Formula	Space group	Case	Method	Remark	Result
the reaction CH3C(CH)CH2* → CH3C(CH)CH* + H* on Al/Sc-terminated Al3Sc(111)	-	-	RPBE//rev-vdW-DF2	not checked against measurements	energy change of the surface reaction, each species adsorbed on its own -0.33 eV
Mo	Im3̄m	under uniaxial tension along [211], all other stress components relaxed	DFT (r2SCAN)	-	smallest molybdenum–molybdenum separation at maximum stress between atoms that were neighbours at zero strain 2.63 Å; longest Mo–Mo bond length at peak stress (bonds as defined in the unstrained crystal) 3.52 Å
monoclinic ZrO₂	P2₁/c	Ti replacing Zr (TiZr), charge -2, spin 1, about C1 symmetry, nucleus: O with 2 Zr at 1.98 to 2.06 Å and 1 Ti at 2.15 Å, 2.15 Å from the atom with the most spin	DD-PBE0 on HSE06 geometries	-	¹⁷O isotropic hyperfine coupling constant 3.21 MHz; anisotropic ¹⁷O hyperfine coupling constant b (A∥ = a + 2b) 0.32 MHz; eQV_zz/h at the ¹⁷O nucleus -0.56 MHz; N↑ − N↓ in the atom's Voronoi cell 0.039 electrons
sapphire (Al₂O₃)	-	vacancy–F complex (VAl–FO), charge 0, spin 1, about C1 symmetry, nucleus: O with 4 Al at 1.86 to 2.07 Å, 2.28 Å from the atom with the most spin	hybrid DFT (HSE06)	-	p contribution to the site's PAW-sphere spin magnetisation 0.124 electrons
hydroxylated (1̄11) face of monoclinic-phase HfO₂ bearing 2.3 terminal and 2.3 bridging OH groups per square nanometer	-	C atom (bonded to 3 H and N; one of 2 alike) of intact adsorbed 1,3-dimethylimidazol-2-ylidene, adsorbed at an areal density of 0.76/nm²	PBEsol ΔSCF on r²SCAN+rVV10 geometries	its lab check passed, but had no case like this	C 1s binding energy (referenced to the vacuum level of the adsorbate-free surface, calibrated to one measured line) 291.38 eV
amorphous In-Ga-Zn oxide (In:Ga:Zn = 1:3:2)	-	O atom (bonded to 2 Ga and 1 Zn; 3.87 Å from the defect) at interstitial H (charge -1; as a hydroxyl; nearest metals Zn at 2.5 Å, In at 2.7 Å, Ga at 2.8 Å, In at 2.8 Å and In at 3.0 Å)	DFT (r2SCAN)	not checked against measurements; a learned potential made the glass; metals trap two of the electrons, and in HSE06 such forms are almost never as stable as charge +1; includes a lasting rearrangement of the glass; without the cell's charged background, about 0.2 eV higher per unit of positive charge; with the core hole its sign may differ	O 1s BE shift (initial state only) vs. mean O BE of the defect-free film 0.04 eV; defect-induced initial-state shift in the O 1s binding energy of the same atom 0.10 eV
two-atom system of uncharged Ca and Tc in free space	-	positive sign corresponds to δ+ on Tc, lowest electronic state obtained	scalar-relativistic r²SCAN	-	dipole moment μ at an interatomic distance of 1.2 Å 0.83 D; dipole moment μ at an interatomic distance of 1.3 Å 0.16 D; dipole moment μ at an interatomic distance of 1.4 Å -0.58 D; dipole moment μ at an interatomic distance of 1.5 Å -1.32 D; dipole moment μ at an interatomic distance of 1.6 Å -2.00 D; dipole moment μ at an interatomic distance of 1.8 Å -4.65 D
one N atom replacing one O atom in amorphous In-Ga-Zn oxide (In:Ga:Zn atomic ratio 2:1:1)	-	O site, original bond lengths 1.87 Å (Ga), 2.10 Å (In), 2.25 Å (In), Fermi energy at the CBM, relative to ½N₂ and ½O₂	HISS	a learned potential made the glass; not checked against measurements, and a related check on crystals missed; one site in one model	formation energy at charge +1 5.56 eV; formation energy at charge -1 3.64 eV
the reaction Ru(EtCp)(dmpd)* + O* → Ru(CH3C(CH)CHC(CH2)CH3)(EtCp)* + OH* on Ru(0001) precovered with 7.5 O per nm²	-	1.59 nm² cell, dmpd: 2,4-dimethylpentadienyl	harmonic transition-state theory on RPBE//rev-vdW-DF2	may be too fast, as any rise to the separated fragments isn't counted	log10 of the site-normalized forward rate constant in s⁻¹ at unit coverages, 200 °C 3.6; log10 of the site-normalized forward rate constant in s⁻¹ at unit coverages, 300 °C 5.3; log10 of the site-normalized forward rate constant in s⁻¹ at unit coverages, 400 °C 6.5
defect complex of an oxygen vacancy and an added nitrogen atom near the a-SiO₂/a-InGaZnO₄ heterointerface (model 2)	-	d_int = 0.5 Å (in a-InGaZnO₄, from interface #2)	DFT (r2SCAN)	one site in one model; shallow levels aren't counted; includes a wider rearrangement of the stack	stable charge state at the VBM of amorphous InGaZnO₄ 2 e; equilibrium defect charge in the n-type limit, EF = EC of amorphous InGaZnO₄ -1 e
gas-phase reaction WF5 + NH3 → WF4(NH2) + HF	-	-	r²SCAN-D4//PBE0-D3(BJ)	not checked against measurements	ΔH_298K for the reaction -16.2 kJ mol⁻¹
AlN (0001̄) surface, 2×2, Al adatoms, otherwise adsorbate-free	-	reaction Ga(CH3)3(g) → Ga(CH3)2* + CH3* (dissociative adsorption; Ga(CH3)2 goes to the N rest atom and CH3 to the Al adatom) at an adatom and the nearest rest atom (bare Al and bare N), 1.00 nm² supercell	r²SCAN+rVV10	-	zero-point energy correction to the activation energy from the adsorbed state -0.03 eV; difference in zero-point energy between the transition state and the separated reactants -0.04 eV; change in the pre-reaction adsorption energy on including ZPE -0.01 eV; ZPE contribution to the overall reaction energy, from the separated reactants to the product -0.01 eV
the aqueous cleavage of the Si-O bond of Si(OH)3-OSiH3 (a cluster model of SiO2) by HF2⁻	-	1 further explicit water, etchant at 1 mol/L, associative path	ωB97M-V/SMD//B3LYP-D4	this method missed its lab check; with so few waters the separated reactants lie too high, so the etchant seems too reactive	effective activation Gibbs energy at 25 °C (maximum rise above the lowest preceding minimum, reactants included) 38.4 kJ mol⁻¹; log₁₀(k_TST/s⁻¹) per bond (25 °C, [etchant] = 1 M) 6.1; log_10 of the second-order transition-state theory rate constant per bond in M⁻¹ s⁻¹ (25 °C, dilute limit) 6.1
Zn and Ti co-doped wurtzite Al₀.₇₅Sc₀.₂₅N (8.33% and 8.33% of cation sites, respectively)	-	relaxed lattice parameters and positions (zero stress), one Al₂₈Sc₁₂Ti₄Zn₄N₄₈ SQS, no configurational averaging	DFT (r2SCAN)	the same calculation in r2SCAN+rVV10 missed its lab check	ε∞ perpendicular to c 5.28; high-frequency dielectric constant parallel to the c axis 5.63
gas-phase dissociative electron attachment e⁻ + CoMe(CO) → Co(CO)⁻ + CH3	-	-	CCSD(T)//ωB97X-D3(BJ)	not checked against measurements	0 K thermochemical limit for the reaction 1.84 eV
amorphous InGaZnO4	-	Zn atom (bonded to 4 O; 3.13 Å from the defect) at an O vacancy holding one H (charge -1; as H on metal; the missing O was bonded to 1 In, 2 Ga and 1 Zn; nearest metals Ga at 2.0 Å, Zn at 2.0 Å, Ga at 2.2 Å, In at 2.4 Å and Zn at 3.3 Å)	DFT (r2SCAN)	not checked against measurements; a learned potential made the glass; it may ionize in a larger cell; metals trap two of the electrons, and in HSE06 such forms are almost never as stable as charge +1; without the cell's charged background, about 0.2 eV higher per unit of positive charge; with the core hole its sign may differ	Zn 1s BE shift (initial state only) vs. mean Zn BE of the defect-free film 0.09 eV; defect-induced initial-state shift in the Zn 1s binding energy of the same atom 0.06 eV
amorphous porous organosilicate (SiCOH) with a 2:3 molar ratio of methyl groups to silicon (Si₂₇C₁₈O₄₅H₅₄ structural model)	-	reaction Si-CH3 + HCl → Si-Cl + CH4 of one molecule with one Si-CH3 bond, at one 1.84 Å bond picked for a low transition state, with the attacked Si bonded to O at 1.62, O at 1.62, O at 1.63 and C at 1.84 Å, and the leaving C to 3 H and 1 Si at angles of 111°, 111° and 112° to the bond	PBE0-D3(BJ) on r²SCAN+rVV10 geometries	not checked against measurements; the glass is a bond-switching model	relative energy ΔE of the reactant complex (free gas + empty glass = 0) -0.39 eV
bare, unpassivated (100) TiN	-	O atom (bonded to H and S, and to Ti of the surface) of intact adsorbed MeSO3H, adsorbed at an areal density of 0.86/nm²	r²SCAN ΔSCF on r²SCAN+rVV10 geometries	not checked against measurements; at best metastable, as a reacted form is lower	core-level O 1s binding-energy shift (relative to O bonded to H and S in gaseous MeSO3H, after adding the adsorbate-free surface's work function) -2.51 eV; initial-state part of the O 1s shift (relative to O bonded to H and S in gaseous MeSO3H, after adding the adsorbate-free surface's work function) 0.93 eV; final-state (screening) part of the O 1s shift (relative to O bonded to H and S in gaseous MeSO3H, after adding the adsorbate-free surface's work function) -3.44 eV
InCl3 adsorbed on hydroxylated wurtzite ZnO(0001), with 5.6 bridging OH per nm²	-	coverage 0.92 per nm², intact	r²SCAN+rVV10	the slab has an unscreened polarization field; a bond of the surface opens	Bader charge on the adsorbate (net, positive for electron loss) -0.06 e; vacuum energy level shift on adsorption 2.76 eV
gas-phase dissociative electron attachment e⁻ + SiF3(NMe2) → SiF3 + NMe2⁻	-	-	CCSD(T)//ωB97X-D3(BJ)	not checked against measurements	0 K thermochemical limit for the reaction 4.09 eV
clean W(110)	-	reaction Et2S → C4H9S* + H* (by C-H scission; Et2S = diethyl sulfide), surface cell area 1.13 nm²	r²SCAN+rVV10	-	C–H separation at the saddle point for the bond that breaks 1.49 Å; TS imaginary frequency (lower bound) 1100 cm⁻¹; ZPE contribution to the energy of the transition state measured from the separated reactants -0.16 eV
P42/mnm phase of SnO₂ containing 1.1×10²¹ hydrogen atoms per cm³ in place of 2.08% of its oxygen atoms	-	periodic dopants in charge state q = 0, undoped lattice parameters from r2SCAN, w/o SOC	TASK on r²SCAN geometries	not checked against measurements	EF relative to the CB edge (undoped host, equal number of excess electrons, jellium countercharge) 1.215 eV
added Ru atom in hydrogenated amorphous silicon carbide with 42% H (SiC:H)	-	EF at midgap	r²SCAN+rVV10 on r²SCAN geometries	not checked against measurements; the glass is a bond-switching model	most stable charge state 0.00 e
amorphous In-Ga-Zn oxide (In:Ga:Zn = 10:1:1)	-	O atom (bonded to 4 In; to 3 In without the defect; 3.42 Å from the defect) at an O vacancy holding one H (charge -1; as H on metal; the missing O was bonded to 2 In and 1 Ga; nearest metals Ga at 2.0 Å, In at 2.7 Å, In at 3.0 Å, In at 3.1 Å and In at 3.4 Å)	LAK on r²SCAN geometries	such values missed their lab check; a learned potential made the glass; it may ionize in a larger cell; metals trap two of the electrons, and in HSE06 such forms are almost never as stable as charge +1; includes a lasting rearrangement of the glass	¹⁷O NMR quadrupolar coupling parameter C_Q 2.38 MHz
dissociation of adsorbed RhO₂ into adsorbed RhO and O on Rh(111)	-	-	harmonic transition-state theory on r²SCAN+rVV10//rev-vdW-DF2	the same calculation in rev-vdW-DF2 missed its lab check on barriers; the slab's lower magnetic state isn't used	log10 of the forward rate constant in s⁻¹ at 200 °C 10.7; log10 of the forward rate constant in s⁻¹ at 300 °C 11.1; log10 of the forward rate constant in s⁻¹ at 400 °C 11.4; log₁₀(k_−1/s⁻¹), reverse step, per site with θ = 1 for each reacting adsorbate, T = 300 °C 12.0
Ta–I bond cleavage in adsorbed TaI, leaving Ta* and I*, on Al₃Ta(110) with Al termination	-	-	r²SCAN+rVV10//rev-vdW-DF2	the same calculation in rev-vdW-DF2 missed its lab check	ETS − EIS, with the adsorbed reactant as initial state 0.98 eV
bis(N,N'-diisopropylacetamidinato)nickel adsorbed on bare Cu(111)	-	coverage 0.67 per nm², intact	vdW-DF2	-	length of the shortest adsorbate-to-surface Ni-Cu bond 2.56 Å
β-Si3N4(0001) with 6.0 NH2 and 6.0 NH per nm²	-	etch step (*N)SiF3 + PF5(g) → *N(PF4) + SiF4(g) (PF5 breaking the last Si-N back bond; once the site has reacted with 2 HF; the site also has a dative bond), 1.50 nm² cell	HSE06-D3(BJ)//r²SCAN+rVV10	not checked against measurements; other bonds change too; the reference surface relaxed to a lower form	ΔE (separated reactants → separated products) 0.00 eV
a-GaZnO (Ga:Zn = 1:2)	-	metal with a share of the trapped electrons at interstitial H (charge -1; with two electrons trapped on metals)	LAK on r²SCAN geometries	such values missed their lab check; a learned potential made the glass; some sites may ionize in a larger cell; some sites include a lasting rearrangement of the glass; most sites are probably less stable than at charge +1	highest gallium-71 quadrupolar coupling magnitude C_Q across 5 sites where the atom is gallium 26.3 MHz; 1σ spread of the ⁷¹Ga NQCC (C_Q, absolute value) across 5 Ga-occupied sites 3.2 MHz
gaseous Co(OH)2	-	name: dihydroxocobalt	B2GP-PLYP-D3(BJ)//ωB97X-D3(BJ)	not checked against measurements	VIE 9.76 eV; adiabatic ionization potential 9.43 eV
gaseous SiF3(OH)	-	name: trifluoro(hydroxy)silane	ωB97X-D3(BJ)	-	stockholder (Hirshfeld) charge on Si 0.65 e; Hirshfeld charge per F atom -0.19 e; Hirshfeld (stockholder) charge of coordinated OH -0.10 e
the aqueous cleavage of the Si-Ge bond of Si(OSiH3)3-GeH3 (a cluster model of SiGe under its native oxide) by HF2⁻	-	3 further explicit waters, etchant at 1 mol/L, associative path	ωB97M-V/SMD//B3LYP-D4	this method missed its lab check	Gibbs energy change ΔG for forming the prereaction complex from the separated reactants at 25 °C 36.6 kJ mol⁻¹; Gibbs energy of activation Δ‡G for TS1 measured from the isolated reactants (formation of the Si-F bond, 25 °C) 43.9 kJ mol⁻¹; relative free energy ΔG of the adduct IM1 at 25 °C (separated reactants taken as zero) 33.0 kJ mol⁻¹; Gibbs energy of the Si–Ge cleavage transition state (TS2) at 25 °C measured from the reactants at infinite separation 59.4 kJ mol⁻¹; G(INT2) − G(separated reactants) at 25 °C (bond broken, new group on the center) 23.6 kJ mol⁻¹; Gibbs free energy of TS3 (2 H transfers) relative to the separated reactants at 25 °C 33.7 kJ mol⁻¹